Calculated properties

GGA-PBEsol gives rutile TiO2 with 2 Gd for Ti and 1 O vacancy in 8 formula units (lowest arrangement found, stress-free, space group Imm2) (remark: not checked against measurements; its symmetry isn't settled) an ω_min of the optical phonons at Γ (23-atom cell, nonanalytic term excluded) of 12 cm-1 and a frequency of the highest zone-center optical mode (23 atoms per cell, no LO/TO splitting) of 814 cm-1.
GGA-PBEsol predicts that RP Sr2TiO4 ((001) film at +2% biaxial strain, space group Fmm2) (remark: not checked against measurements) has an ω_min of the optical phonons at Γ (28-atom cell, nonanalytic term excluded) of 27 cm-1 and a frequency of the highest zone-center optical mode (28 atoms per cell, no LO/TO splitting) of 762 cm-1.
GGA-PBEsol predicts that rutile TiO2 codoped with 2 Al_Ti and 1 Mo_Ti per 8 f.u. (stress-free Imm2 phase, lowest-energy configuration sampled) (remark: not checked against measurements) has an ω_min of the optical phonons at Γ (24-atom cell, nonanalytic term excluded) of 84 cm-1 and a frequency of the highest zone-center optical mode (24 atoms per cell, no LO/TO splitting) of 862 cm-1.
GGA-PBEsol gives perovskite-phase BaTiO3 with Hf occupying 2 of the Ti sites in 8 formula units (single quasirandom supercell with Cm symmetry at zero stress) (remark: not checked against measurements) an ω_min of the optical phonons at Γ (40-atom cell, nonanalytic term excluded) of 88 cm-1 and a frequency of the highest zone-center optical mode (40 atoms per cell, no LO/TO splitting) of 825 cm-1.
GGA-PBEsol predicts that Ruddlesden-Popper Sr5Ti4O13 ((001) film at +0.5% biaxial strain, space group Cc) (remark: not checked against measurements) has an ω_min of the optical phonons at Γ (44-atom cell, nonanalytic term excluded) of 28 cm-1 and a frequency of the highest zone-center optical mode (44 atoms per cell, no LO/TO splitting) of 813 cm-1.
GGA-PBEsol predicts that perovskite SrHfO3 (stress-free, space group Pnma) (remark: not checked against measurements) has an ω_min of the optical phonons at Γ (20-atom cell, nonanalytic term excluded) of 84 cm-1 and a frequency of the highest zone-center optical mode (20 atoms per cell, no LO/TO splitting) of 809 cm-1.
GGA-PBEsol gives rutile-type TiO2 ((110) film at +3% biaxial strain, space group Ima2) (remark: not checked against measurements) an ω_min of the optical phonons at Γ (24-atom cell, nonanalytic term excluded) of 33 cm-1 and a frequency of the highest zone-center optical mode (24 atoms per cell, no LO/TO splitting) of 783 cm-1.
GGA-PBEsol predicts that Be-doped rock-salt MgO (2 Be replacing Mg in 16 formula units) (fully strained (001) epitaxial film on NbN, one quasi-random configuration, SG P1) (remark: not checked against measurements) has an ω_min of the optical phonons at Γ (32-atom cell, nonanalytic term excluded) of 148 cm-1 and a frequency of the highest zone-center optical mode (32 atoms per cell, no LO/TO splitting) of 871 cm-1.
GGA-PBEsol gives (Sc, Cl) co-doped anatase TiO2 (1 Sc_Ti + 1 Cl_O in 8 f.u.) (lowest-energy config. found, stress σ = 0, s.g. P1) (remark: not checked against measurements; functionals give different space groups) an ω_min of the optical phonons at Γ (24-atom cell, nonanalytic term excluded) of 55 cm-1 and a frequency of the highest zone-center optical mode (24 atoms per cell, no LO/TO splitting) of 814 cm-1.
GGA-PBEsol predicts that perovskite-phase SrTiO3 with Ba occupying 1 of the Sr sites in 4 formula units (Pm phase, (111) thin film with 0% in-plane biaxial strain) (remark: not checked against measurements; for one orientation of the dopants) has an ω_min of the optical phonons at Γ (20-atom cell, nonanalytic term excluded) of 36 cm-1 and a frequency of the highest zone-center optical mode (20 atoms per cell, no LO/TO splitting) of 814 cm-1.
GGA-PBEsol predicts that SrSnO3 crystallized in a perovskite lattice ((001)-oriented film under 0% biaxial strain, Pnma phase) (remark: not checked against measurements) has an ω_min of the optical phonons at Γ (20-atom cell, nonanalytic term excluded) of 94 cm-1 and a frequency of the highest zone-center optical mode (20 atoms per cell, no LO/TO splitting) of 711 cm-1.
GGA-PBEsol predicts that perovskite SrTiO3 with 1 Zr for Ti in 4 formula units ((001) film at 0% biaxial strain, space group P1) (remark: not checked against measurements; for one orientation of the dopants) has an ω_min of the optical phonons at Γ (20-atom cell, nonanalytic term excluded) of 36 cm-1 and a frequency of the highest zone-center optical mode (20 atoms per cell, no LO/TO splitting) of 813 cm-1.